DFT results

Within optB86b-vdW, a 4-layer stack of BN in Ab Bc Ab Bc stacking (sites lettered from the bottom, anions in capitals) (remark: not checked against measurements) is found to have a VB edge position relative to E_vac on the upper side of -5.867 eV and a vacuum-aligned CBM (top-side vacuum reference) of -1.540 eV.

Within rev-vdW-DF2 with spin-orbit coupling, a parallel bilayer of H-MoTe2 in AbA BcB stacking (at -2% biaxial strain, sites lettered from the bottom, anions in capitals) (remark: not checked against measurements) is found to have a valence band maximum at the K point with respect to the top-surface vacuum level of -4.880 eV, a layer 1 character of the valence-band maximum (bottom layer = 1) of 2 %, a layer 2 character of the valence-band maximum (bottom layer = 1) of 98 %, a CBM energy at 0.61 of the distance from Γ to K, referenced to the top-surface vacuum level of -4.062 eV, a layer 1 character of the conduction-band minimum (bottom layer = 1) of 58 % and a layer 2 character of the conduction-band minimum (bottom layer = 1) of 42 %.

a 5-layer stack of WS2 in AbA BcB CbC BcB AbA stacking (sites lettered from the bottom, anions in capitals) was studied in r2SCAN+rVV10 (remark: not checked against measurements), where its vacuum-aligned VBM at Γ (upper-side vacuum) equals -5.282 eV, its layer 1 character of the valence-band maximum (bottom layer = 1) equals 5 %, its layer 2 character of the valence-band maximum (bottom layer = 1) equals 26 %, its layer 3 character of the valence-band maximum (bottom layer = 1) equals 38 %, its layer 4 character of the valence-band maximum (bottom layer = 1) equals 26 % and its layer 5 character of the valence-band maximum (bottom layer = 1) equals 5 %.

a 6-layer stack of InSe in AbbA BccB CaaC AbbA BccB CaaC stacking (sites lettered from the bottom, anions in capitals) was studied in DFT (LDA) (remark: not checked against measurements), where its VB edge position relative to E_vac on the upper side equals -5.485 eV and its vacuum-aligned CBM (top-side vacuum reference) equals -4.946 eV.

7-layer MoS2 with AbA BcB CaC AbA BcB CaC AbA stacking (sites lettered from the bottom, anions in capitals) was studied in r2SCAN+rVV10 (remark: not checked against measurements), where its vacuum-aligned VBM at Γ (upper-side vacuum) equals -5.603 eV, its layer 1 character of the valence-band maximum (bottom layer = 1) equals 0.00 %, its layer 2 character of the valence-band maximum (bottom layer = 1) equals 0.00 %, its layer 3 character of the valence-band maximum (bottom layer = 1) equals 2 %, its layer 4 character of the valence-band maximum (bottom layer = 1) equals 10 % and its layer 5 character of the valence-band maximum (bottom layer = 1) equals 30 %.

Within DFT (LDA), an α-In2Se3-type In2S3 monolayer (at -2% biaxial strain, relaxed from a polar start, fourfold metal below and sixfold above) (remark: not checked against measurements; another form is lower than the polar one) is found to have a VB edge position relative to E_vac on the upper side of -7.044 eV and a vacuum-aligned CBM (top-side vacuum reference) of -5.877 eV.

Within optB86b-vdW, a 5-layer stack of WSe2 in AbA CaC AbA BcB CbC stacking (sites lettered from the bottom, anions in capitals) (remark: not checked against measurements) is found to have a VB edge position relative to E_vac on the upper side of -5.087 eV and a vacuum-aligned CBM (top-side vacuum reference) of -4.019 eV.

a MoS2/WS2/WS2 trilayer with AbA BaB AbA stacking (bottom to top) (sites lettered from the bottom, anions in capitals, strained to a common lattice) was studied in r2SCAN+rVV10 (remark: not checked against measurements), where its vacuum-aligned VBM at Γ (upper-side vacuum) equals -5.435 eV, its layer 1 character of the valence-band maximum (bottom layer = 1) equals 14 %, its layer 2 character of the valence-band maximum (bottom layer = 1) equals 60 %, its layer 3 character of the valence-band maximum (bottom layer = 1) equals 26 %, its CBM at K vs. vacuum (top surface) equals -4.359 eV and its layer 1 character of the conduction-band minimum (bottom layer = 1) equals 100 %.

parallel-stacked bilayer MoSe2 in AbA BcB registry (at +2% biaxial strain, sites lettered from the bottom, anions in capitals) was studied in rev-vdW-DF2 with spin-orbit coupling (remark: not checked against measurements), where its vacuum-aligned VBM at Γ (upper-side vacuum) equals -5.246 eV, its layer 1 character of the valence-band maximum (bottom layer = 1) equals 46 %, its layer 2 character of the valence-band maximum (bottom layer = 1) equals 54 %, its CBM at K vs. vacuum (top surface) equals -4.366 eV, its layer 1 character of the conduction-band minimum (bottom layer = 1) equals 100 % and its layer 2 character of the conduction-band minimum (bottom layer = 1) equals 0.00 %.

monolayer WS2 on a polar monolayer of CuInP2Se6 (2×2 on 1×1 cells, the polar layer strained to fit, the polar layer's dipole away from WS2, which lies on its side without the Cu) was studied in rev-vdW-DF2 (remark: not checked against measurements), where its VB edge position relative to E_vac on the upper side equals -5.816 eV and its vacuum-aligned CBM (top-side vacuum reference) equals -4.798 eV.

Within optB86b-vdW, a vdW heterojunction of 1L SnS2 on 1L HfS2 with antiparallel AbC-BaC stacking order (sites lettered from the bottom, anions in capitals, strained to a common lattice) (remark: not checked against measurements) is found to have a VB edge position relative to E_vac on the upper side of -6.587 eV and a vacuum-aligned CBM (top-side vacuum reference) of -5.452 eV.

a MoSe2/WSe2/MoSe2 trilayer with AbA BaB AbA stacking (sites lettered from the bottom, anions in capitals, strained to a common lattice) was studied in r2SCAN+rVV10 (remark: not checked against measurements), where its vacuum-aligned VBM at Γ (upper-side vacuum) equals -5.201 eV, its layer 1 character of the valence-band maximum (bottom layer = 1) equals 18 %, its layer 2 character of the valence-band maximum (bottom layer = 1) equals 65 %, its layer 3 character of the valence-band maximum (bottom layer = 1) equals 18 %, its CBM at K vs. vacuum (top surface) equals -4.001 eV and its layer 1 character of the conduction-band minimum (bottom layer = 1) equals 50 %.

a two-layer heterostack of H-WSTe atop MoSe2 with an AbA CbC stacking sequence and S below and Te above the upper layer's W plane (sites lettered from the bottom, anions in capitals, strained to a common lattice) was studied in HSE06 on r2SCAN+rVV10 geometries (remark: not checked against measurements), where its vacuum-aligned VBM at Γ (upper-side vacuum) equals -4.011 eV, its layer 1 character of the valence-band maximum (bottom layer = 1) equals 52 %, its layer 2 character of the valence-band maximum (bottom layer = 1) equals 48 %, its CBM energy at 0.56 of the distance from Γ to K, referenced to the top-surface vacuum level equals -2.860 eV, its layer 1 character of the conduction-band minimum (bottom layer = 1) equals 4 % and its layer 2 character of the conduction-band minimum (bottom layer = 1) equals 96 %.